Simulation summary

Calculations on antipolar ZrO2 (Pbca, No. 61) with 3.12% N occupancy of the anion positions and 1.56% of the O positions unoccupied to compensate (in-plane lattice fixed to that of the (111)-oriented polar phase under 0% biaxial strain, own lowest-energy orientation, Zr32O61N2 supercell) with DFT (LDA) (remark: not checked against measurements) yield a min(apc, bpc, cpc) of 4.998 Å, an intermediate pseudocubic lattice parameter of 5.059 Å and a length of the longest pseudocubic cell edge of 5.206 Å.
Calculations on non-polar orthorhombic (Pbcn) HfO2 with N on 3.12% of the anion sites and H on 3.12% of the anion sites (Hf32O60N2H2 cell at its equilibrium lattice parameters) with DFT (PBEsol) (remark: not checked against measurements) yield a min(apc, bpc, cpc) of 4.917 Å, an intermediate pseudocubic lattice parameter of 5.200 Å and a length of the longest pseudocubic cell edge of 5.705 Å.
Calculations on antipolar orthorhombic (Pbca) HfO2 with Y on 6.25% of the cation sites and Nb on 6.25% of the cation sites (clamped to the polar phase's (001) plane at -2% biaxial strain, in its own lowest orientation, one quasi-random Hf28Y2Nb2O64 cell) with DFT (r2SCAN) (remark: not checked against measurements) yield a min(apc, bpc, cpc) of 4.942 Å, an intermediate pseudocubic lattice parameter of 5.152 Å and a length of the longest pseudocubic cell edge of 5.242 Å.
Calculations on orthorhombic antipolar Hf0.25Zr0.75O2 (space group No. 61, Pbca) containing silicon on 6.25% of its cation sites (unstressed, disorder represented by a single Zr23Hf7Si2O64 quasirandom cell) with r2SCAN+rVV10 (remark: not checked against measurements) yield a min(apc, bpc, cpc) of 5.005 Å, an intermediate pseudocubic lattice parameter of 5.072 Å and a length of the longest pseudocubic cell edge of 5.209 Å.
Calculations on Al,Gd-codoped t-HfO2 (P42/nmc) with 6.25% Al and 6.25% Gd on the cation sublattice and 3.12% of O sites vacant for charge compensation (unstressed, disorder represented by a single Hf28Al2Gd2O62 quasirandom cell) with DFT (LDA) (remark: not checked against measurements; the tetragonal cell is distorted, and is tetragonal only on average) yield a min(apc, bpc, cpc) of 5.034 Å, an intermediate pseudocubic lattice parameter of 5.038 Å and a length of the longest pseudocubic cell edge of 5.089 Å.
With r2SCAN+rVV10, we obtain for antipolar orthorhombic (Pbca) HfO2 with Er on 6.25% of the cation sites and compensating vacancies on 1.56% of the O sites (clamped to the polar phase's (001) plane at -2% biaxial strain, in its own lowest orientation, one quasi-random Hf30Er2O63 cell) (remark: not checked against measurements) a min(apc, bpc, cpc) of 4.931 Å, an intermediate pseudocubic lattice parameter of 5.139 Å and a length of the longest pseudocubic cell edge of 5.247 Å.
With r2SCAN+rVV10, we obtain for Pca2₁ Hf0.5Zr0.5O2 with 6.25% Mg on cation sites, compensated by vacancies on 3.12% of O sites (on a (001) polar-phase template at +2% epitaxial strain, in its own energetically favored orientation, one Hf15Zr15Mg2O62 quasirandom configuration) (remark: not checked against measurements) a min(apc, bpc, cpc) of 4.988 Å, an intermediate pseudocubic lattice parameter of 5.146 Å and a length of the longest pseudocubic cell edge of 5.324 Å.
With DFT (LDA), we obtain for polar orthorhombic (Pca21) HfO2 with Sc on 6.25% of the cation sites and compensating vacancies on 1.56% of the O sites (clamped to the polar phase's (111) plane at +2% biaxial strain, in its own lowest orientation, one quasi-random Hf30Sc2O63 cell) (remark: not checked against measurements) a min(apc, bpc, cpc) of 5.013 Å, an intermediate pseudocubic lattice parameter of 5.047 Å and a length of the longest pseudocubic cell edge of 5.214 Å.
With DFT (PBEsol), we obtain for Ce-doped polar orthorhombic HfO2 (Pca2₁) with Ce on 6.25% of cation sites (on a (001) polar-phase template at +1% epitaxial strain, in its own energetically favored orientation, one Hf30Ce2O64 quasirandom configuration) (remark: not checked against measurements) a min(apc, bpc, cpc) of 5.018 Å, an intermediate pseudocubic lattice parameter of 5.096 Å and a length of the longest pseudocubic cell edge of 5.300 Å.
With DFT (r2SCAN), we obtain for Pca2₁ ZrO2 with 12.5% Sc on cation sites, compensated by vacancies on 3.12% of O sites (on a (001) polar-phase template at 0% epitaxial strain, in its own energetically favored orientation, one Zr28Sc4O62 quasirandom configuration) (remark: not checked against measurements) a min(apc, bpc, cpc) of 5.074 Å, an intermediate pseudocubic lattice parameter of 5.114 Å and a length of the longest pseudocubic cell edge of 5.251 Å.
Calculations on polar orthorhombic (Pca21) HfO2 with Ti on 12.5% of the cation sites (clamped to the polar phase's (111) plane at +2% biaxial strain, in its own lowest orientation, one quasi-random Hf28Ti4O64 cell) with DFT (r2SCAN) (remark: not checked against measurements) yield a min(apc, bpc, cpc) of 5.022 Å, an intermediate pseudocubic lattice parameter of 5.061 Å and a length of the longest pseudocubic cell edge of 5.325 Å.
Calculations on t-phase HfO2 (space group P42/nmc) with 3.12 cation% Sc and 3.12 cation% P (unstressed, disorder represented by a single Hf30ScPO64 quasirandom cell) with r2SCAN+rVV10 (remark: not checked against measurements) yield a min(apc, bpc, cpc) of 5.047 Å, an intermediate pseudocubic lattice parameter of 5.049 Å and a length of the longest pseudocubic cell edge of 5.171 Å.